First-principles data

amorphous SiO2 with 4.1 OH per nm², WCl5 adsorbed on a full inhibitor layer of (dimethylamino)trimethylsilane (bound by SiMe3(NMe2) + H* → SiC3H9* + C2H7N; 2.8 per nm²), less one molecule per cell,, 1.45 nm² cell
functional: HSE06-D3(BJ)//r2SCAN+rVV10
remark: not checked against measurements; one patch of a glass that a learned potential made; the slab has a lower form
energy change on adsorption of the intact molecule (negative if bound): -0.98 eV